cyclic C(CHC)CHCHCHCHCH adsorbed on the Mo(111) surface by rev-vdW-DF2 → net Bader charge of the adsorbate -1.59 e, adsorption-induced work function change at a coverage of one adsorbate per 1.2 nm² -0.43 eV, highest harmonic wavenumber of the adsorbate 3084 cm-1
Zn(hfac) adsorbed on Ir(111), hfac: hexafluoroacetylacetonate by rev-vdW-DF2 → net Bader charge of the adsorbate -0.22 e, adsorption-induced work function change at a coverage of one adsorbate per 1.61 nm² 0.00 eV, highest harmonic wavenumber of the adsorbate 3018 cm-1
ZnEt2 adsorbed on amorphous SiO2 with 2.1 OSiMe3 and 2.1 OH per nm², adsorbed as the whole molecule, 0.69 per square nanometre by r2SCAN+rVV10 (remark: one small patch, and a learned potential made the glass; the surface is metastable, as it has a lower form) → net Bader charge of the adsorbate 0.00 e, vacuum level shift upon adsorption 0.16 eV
CpH adsorbed on Al/Ni-terminated NiAl(110) precovered with 6.4 Al(CH3) per nm², in-plane cell area 0.94 nm² by rev-vdW-DF2 → net Bader charge of the adsorbate 0.01 e, work-function difference between the surface with and without the adsorbate -0.11 eV, highest harmonic wavenumber of the adsorbate 3134 cm-1
SiH2(NEt2)2 adsorbed on Si(111), with one H on each top Si atom, adsorbed as the whole molecule, 0.65 per square nanometre by r2SCAN+rVV10 → net Bader charge of the adsorbate -0.02 e, vacuum level shift upon adsorption 0.15 eV
OCHC(O)O/Cu(111) by rev-vdW-DF2 → net Bader charge of the adsorbate -0.66 e, adsorption-induced work function change at a coverage of one adsorbate per 0.9 nm² 0.43 eV, highest harmonic wavenumber of the adsorbate 2839 cm-1
aluminum amidinate Al(iPr-amd)(CH$_3$) on the CoAl (110) surface terminated by aluminum and cobalt, iPr-amd: N,N'-diisopropylacetamidinate by rev-vdW-DF2 (remark: some starts fell apart, so it may be short-lived) → net Bader charge of the adsorbate 0.42 e, adsorption-induced work function change at a coverage of one adsorbate per 1.6 nm² -0.98 eV, highest harmonic wavenumber of the adsorbate 3035 cm-1
BO on the silicon-terminated PtSi(011) surface, Miller index referred to axes b < a < c by rev-vdW-DF2 → net Bader charge of the adsorbate -0.42 e, adsorption-induced work function change at a coverage of one adsorbate per 1.58 nm² 0.00 eV, highest harmonic wavenumber of the adsorbate 1250 cm-1
HBr adsorbed on monolayer MoS$_2$ (freestanding), adsorbed as the whole molecule, 0.72 per square nanometre by r2SCAN+rVV10 → net Bader charge of the adsorbate -0.02 e, vacuum level shift upon adsorption 0.22 eV
Ru(C2H5)F4 adsorbed on Ru(0001) by rev-vdW-DF2 → net Bader charge of the adsorbate -1.29 e, adsorption-induced work function change at a coverage of one adsorbate per 1.02 nm² 0.57 eV, highest harmonic wavenumber of the adsorbate 3002 cm-1
1,2,4-triazole adsorbed on bare β-Mo2N(001), adsorbed as the whole molecule, 0.69 per square nanometre by r2SCAN+rVV10 (remark: the surface is metastable, as it has a lower form) → net Bader charge of the adsorbate -0.97 e, ΔΦ$_{ads}$ -0.09 eV
(benzene)(1,3-cyclohexadiene)ruthenium adsorbed on bare RuO2(110), adsorbed as the whole molecule, 0.85 per square nanometre by r2SCAN+rVV10 (remark: partly dissociated, with a bond stretched by over 18%; the slab's magnetism is unchecked; the slab's magnetism is probably much exaggerated; at best metastable, as a reacted form is lower in r2SCAN+rVV10) → net Bader charge of the adsorbate 0.76 e, ΔΦ$_{ads}$ -1.74 eV, size of the Hirshfeld-partitioned spin moment on the adsorbed species 0.60 Bohr magnetons
CF adsorbed on the clean Rh(111) surface, adsorbed as the whole molecule, 1.01 per square nanometre by r2SCAN+rVV10 → net Bader charge of the adsorbate -0.31 e, ΔΦ$_{ads}$ 0.10 eV, size of the Hirshfeld-partitioned spin moment on the adsorbed species 0.00 Bohr magnetons
iPrOH adsorbed on hydroxylated anatase TiO2(001), with 4.7 terminal OH per nm², adsorbed as the whole molecule, 0.78 per square nanometre by r2SCAN+rVV10 (remark: the real surface's reconstruction is left out) → net Bader charge of the adsorbate 0.09 e, vacuum level shift upon adsorption -0.60 eV
Al(CH3)2Cl/Al(111) (clean surface), adsorbed as the whole molecule, 0.91 per square nanometre by r2SCAN+rVV10 (remark: some Bader basins are ill defined) → net Bader charge of the adsorbate -0.38 e
adsorbed SiCH2CHCH2 on Si-terminated CoSi2(111) by rev-vdW-DF2 → net Bader charge of the adsorbate 0.34 e, adsorption-induced work function change at a coverage of one adsorbate per 1.12 nm² -0.65 eV, highest harmonic wavenumber of the adsorbate 3136 cm-1